First-principles data

HSE06 + SOC run on silicon/Si₀.₇₈₁₂₅Ge₀.₂₁₈₇₅ interface (substrate: Si₀.₇₅Ge₀.₂₅(001)) finished: conduction band discontinuity ΔE_c (positive if higher in Si₀.₇₈₁₂₅Ge₀.₂₁₈₇₅) = 0.180 eV, valence band discontinuity ΔE_v (positive if higher in Si) = -0.118 eV, calculated energy gap of Si = 0.961 eV, calculated energy gap of Si₀.₇₈₁₂₅Ge₀.₂₁₈₇₅ = 1.023 eV